{"compound": "intermetallic MnSn", "space_group": "P213, #198", "method": "r²SCAN", "calculated density [g/cm³]": 7.403, "average nearest-neighbor distance [angstrom]": 2.810, "lattice parameter along the a axis [angstrom]": 5.381, "Sn-site bond length averaged over the 13 nearest neighbours [angstrom]": 3.091}
{"compound": "beryllium mercury sulfide BeHgS2", "space_group": "R3m, #160", "method": "PET-MAD-S 1.6 (machine-learned potential)", "volume [Å³/atom]": 19.6}
{"compound": "niobium gallium fluoride NbGaF6", "space_group": "P312, #149", "method": "GGA-PBEsol", "remark": "doubtful", "Debye temperature derived from elastic moduli [K]": 116.6}
{"compound": "Hf2Cr3Mn", "space_group": "R-3m", "system": "+2.4% uniaxial strain along [11-20]", "method": "GGA-PBEsol", "remark": "without LO-TO splitting", "highest optical phonon frequency at Γ [1/cm]": 356}
{"compound": "KInTe2", "space_group": "I-4m2", "method": "GGA-PBEsol", "softest optical mode frequency at q = 0 (negative if unstable) [1/cm]": 50.42, "lattice thermal conductivity (κxx + κyy + κzz)/3 at 300 K [W/(m K)]": 1.019, "κL perpendicular to c at 300 K [W/(m K)]": 1.220, "κL,c(300 K) [W/(m K)]": 0.617, "average lattice thermal conductivity of the isotopically pure crystal at 300 K [W/(m K)]": 1.024}
{"compound": "B4InNP4", "space_group": "R3m, #160", "method": "PET-MAD-S 1.6 (machine-learned potential)", "enthalpy of formation [eV atom⁻¹]": -0.38}
{"compound": "LiNbO3-type ZnGeO3", "space_group": "R3c", "system": "+1% uniaxial strain along [11-20]", "method": "PBEsol+U", "calculated Eg (direct) [eV]": 2.047}
{"compound": "potassium thorium copper sulfide K2ThCu2S4", "space_group": "C2/m, #12", "system": "at 1.5 GPa", "method": "PET-OMat-S+D3(BJ) (machine-learned potential)", "volume [Å³/atom]": 21.5}
{"compound": "intermetallic TaVIr6Al4", "space_group": "I4/mmm, #139", "system": "+1.2% axial strain in the [001] direction", "method": "GGA-PBEsol", "average strain perpendicular to the loading direction [%]": -0.376}
{"compound": "gold indium antimonide Au2In2Sb", "space_group": "P-3m1, #164", "system": "-3% axial strain in the [11-20] direction", "method": "HSE", "remark": "without LO-TO splitting", "highest optical phonon frequency at Γ [1/cm]": 139}
{"compound": "calcium magnesium aluminum nitride CaMg2Al2N4", "space_group": "Cm, #8", "method": "r2SCAN+D3(BJ)", "⟨ε∞⟩": 4.772, "zero-frequency electronic refractive index (directional average)": 2.185}
{"compound": "fluorite-type PtAl2", "space_group": "Fm-3m", "method": "HSE", "D(E) averaged from about 0.2 eV below to about 0.2 eV above EF [states/eV per atom]": 0.336, "Fermi-surface average of vF [10⁵ m/s]": 11.77}
{"compound": "Y3Ru2In", "space_group": "P4/mmm", "system": "+1% biaxial strain in the (110) plane", "method": "HSE", "calculated bandgap [eV]": 0.00}
{"compound": "tantalum niobium silicide Ta2NbSi2", "space_group": "P4/mbm, #127", "method": "HSE", "D(E) averaged from about 0.4 eV below to about 0.4 eV above EF [states/eV per atom]": 0.424, "maximum zone-centre vibrational frequency of the computational cell [1/cm]": 480.2, "ΔH_mix relative to Nb3Si2 (P4/mbm) and Ta3Si2 (P4/mbm) [meV/atom]": 15.33}
{"compound": "intermetallic BaMg2AuZn", "space_group": "I4mm, #107", "method": "GGA-PBEsol", "volume [Å³/atom]": 24.7}
{"compound": "thallium zirconium fluoride Tl2ZrF6", "space_group": "P-3m1, #164", "system": "at 7.5 GPa", "method": "r²SCAN", "calculated bandgap [eV]": 4.94}
{"compound": "lanthanum iron antimonide La3FeSb", "space_group": "P4mm, #99", "method": "GGA-PBEsol", "lattice parameter along the a axis [angstrom]": 5.179, "unit-cell edge length c [angstrom]": 5.105, "calculated density [g/cm³]": 7.206}
{"compound": "calcium gold phosphide Ca2AuP", "space_group": "Fm-3m, #225", "method": "r2SCAN+D3(BJ)", "mh* (harmonic average over directions) [m0]": 0.101}
{"compound": "intermetallic La2Ag6AlGa3", "space_group": "P-6m2, #187", "method": "vdW-DF-cx", "enthalpy of formation [eV atom⁻¹]": -0.25}
{"compound": "intermetallic Sc3Pd2Zn3", "space_group": "P-62m, #189", "method": "r2SCAN+SOC", "volume [Å³/atom]": 18.0}
{"compound": "Sr2SnO4", "space_group": "Cmce", "method": "r²SCAN", "softest optical mode frequency at q = 0 (negative if unstable) [1/cm]": 17.14}
{"compound": "intermetallic NbMo2Al9", "space_group": "Fmmm, #69", "method": "r²SCAN", "average distance between Mo and its 12 nearest neighbours [angstrom]": 2.780}
{"compound": "IrGaS", "space_group": "Pmn21", "method": "DD-RSH-CAM", "calculated Eg (direct) [eV]": 1.352}
{"compound": "intermetallic Li3Y6Al2In", "space_group": "Immm, #71", "method": "PET-OMat-S (machine-learned potential)", "enthalpy of formation [eV atom⁻¹]": -0.27}